DFT results

Calculations on LaAg2Au2 [Immm] with PBEsol yield an atomic volume of 20.9 Å3/atom. Calculations on CdZnO2 [P3m1] with PET-OMAD-S (machine-learned potential) yield an atomic volume of 13.9 Å3/atom. Calculations on CsCuS [Cmcm] (+2.4% uniaxial strain along [010], other dimensions held) with r2SCAN yield a ΔE vs. the undeformed cell of 1.909 meV/atom and a uniaxial stress (+ tensile, − compressive) of 0.723 GPa. With PET-OMat-S (machine-learned potential), we obtain for HgCu4 [I4/m] (remark: without LO-TO splitting) a maximum zone-center phonon frequency (no LO-TO splitting) of 185 cm^-1. With vdW-DF-cx, we obtain for CaRh2Zn2B [P4/mmm] a near-Fermi-level density of states (DOS, window half-width ≈ 0.2 eV) of 0.366 states/eV per atom. Calculations on Na2In2Se3Te [C2] with PBEsol yield a hole effective mass (harmonic mean over directions) of 0.443 m0, a shear modulus (VRH average) of 6.28 GPa, an E_Hill of 17.21 GPa, a VRH Poisson's ratio of 0.371 and a longitudinal sound velocity vl (polycrystalline) of 2.695 km/s. With HSE06, we obtain for Mg2AuIn [Fm-3m] (remark: doubtful: it includes the strain energy of another functional's geometry) a formation enthalpy of -0.30 eV atom⁻¹. Calculations on SiGe [P3m1] with Tersoff (force field) yield an atomic volume of 21.3 Å3/atom. Calculations on ZrIn2Al [I4/mmm] with HSE06 yield a near-Fermi-level density of states (DOS, window half-width ≈ 0.2 eV) of 0.270 states/eV per atom, an average vF of 8.004 10⁵ m/s, a shear modulus (VRH average) of 67.18 GPa, an E_Hill of 162.5 GPa, an elastic tensor component C11 of 165.5 GPa and an elastic tensor component C12 of 82.25 GPa. Calculations on Ca3SeTe2 [Immm] with r2SCAN yield an atomic volume of 30.3 Å3/atom. Calculations on SiBr4 [I-42m] with HSE06+D3 yield a lattice parameter c of 10.70 angstrom, a density ρ of 3.041 g/cc and an average nearest-neighbor distance of 2.190 angstrom. In experiments on SiBr4 (phase not stated), the density is 3.292 g/cm³ (202 K). With r2SCAN, we obtain for TiAuAl [F-43m] a formation enthalpy of -0.53 eV atom⁻¹.